{"formula": "TiVO4", "sg": "No. 119", "case": "+3.6% strain along [001], no Poisson relaxation", "xc": "GGA-PBEsol", "DOS near EF (about ±0.2 eV) [states/eV per atom]": 0.564, "spin polarisation in the vicinity of the Fermi level [%]": 98.06, "largest atomic spin magnetic moment [μB]": 0.970}
{"formula": "Zr5CuPb3", "sg": "No. 193", "case": "under biaxial strain of +1% in the (10-10) plane", "xc": "r²SCAN", "mean atomic volume [A^3/atom]": 22.2}
{"formula": "La2ScAlO6", "sg": "P4/mmm", "case": "on the lattice of La2LuAlO6", "xc": "r²SCAN", "remark": "doubtful", "reciprocal of the direction-averaged inverse hole effective mass [m0]": 1.061}
{"formula": "Ti3N2O3", "sg": "No. 36", "case": "under biaxial strain of +0.8% in the (001) plane", "xc": "AM05", "conduction-band effective mass [m0]": 1.41}